formula & space group & system & theory & remark & ²⁹Si isotropic hf coupling (A$_{xx}$ + A$_{yy}$ + A$_{zz}$)/3 [MHz] & ²⁹Si anisotropic hyperfine parameter b (with A∥ = a + 2b) [MHz] \\
\hline
beta-Si3N4 & P63/m & C on Si's site next to Ge on Si's site, charge -1, spin 1/2, about C1 symmetry, nucleus: Si with 4 N at 1.72 to 1.75 Å, 2.75 Å from the atom with the most spin & DD-PBE0 on HSE06 geometries & the isotropic part lacks core polarization & -45.3 & -2.23 \\
4H-SiC & P6$_{3}$mc & Si-site Nb (Nb$_{\mathrm{Si}}$), 4H polytype, charge 0, spin 1/2, on the quasi-cubic site of Si, about C1 symmetry, nucleus: Si with 4 C at 1.85 to 1.89 Å, 3.16 Å from the atom with the most spin & HSE06 & not fully relaxed; the isotropic part lacks core polarization & -47.9 & -2.36 \\
Si & - & Bi–Pt complex (Bi$_{\mathrm{Si}}$–Pt$_{\mathrm{Si}}$), charge 0, spin 1/2, about Cs symmetry, nucleus: Si with 3 Si at 2.34 Å and 1 Bi at 2.62 Å, 4.34 Å from the atom with the most spin, mean of 2 alike & PBEsol on HSE06 geometries & the ground state is unsure; the isotropic part lacks core polarization & -9.93 & -4.99 \\
zincblende SiGe & - & Si-site Mn (Mn$_{\mathrm{Si}}$), an ordered alloy, charge +1, spin 1, about Td symmetry, nucleus: Si with 4 Ge at 2.39 to 2.41 Å, 3.94 Å from the atom with the most spin, mean of 12 alike & DD-PBE0 on HSE06 geometries & may be spin-contaminated; the isotropic part lacks core polarization & -7.36 & 0.63 \\
HfSiO$_{4}$ & I4$_{1}$/amd & Ti–vacancy complex (Ti$_{\mathrm{Hf}}$–V$_{\mathrm{Hf}}$), charge -1, spin 1/2, about C1 symmetry, nucleus: Si with 4 O at 1.58 to 1.66 Å, 3.21 Å from the atom with the most spin & r2SCAN on HSE06 geometries & this charge is never the stable one; the isotropic part lacks core polarization & 2.87 & -0.33 \\
gallium arsenide (GaAs) & - & Si–vacancy complex (Si$_{\mathrm{As}}$–V$_{\mathrm{Ga}}$), charge -1, spin 1/2, about Cs symmetry, nucleus: Si with 3 Ga at 2.40 Å, part of the defect, 4.15 Å from the atom with the most spin & PBEsol on HSE06 geometries & this charge is never the stable one; not a gapped ground state in this method; the isotropic part lacks core polarization & -2.15 & 1.22 \\
alpha-quartz SiO$_{2}$ & P3$_{2}$21 & Hf–P complex (Hf$_{\mathrm{Si}}$–P$_{\mathrm{Si}}$), charge 0, spin 1/2, about C1 symmetry, nucleus: Si with 4 O at 1.60 to 1.63 Å, 3.14 Å from the atom with the most spin & HSE06 & this charge is never the stable one; the isotropic part lacks core polarization & -7.11 & -1.90 \\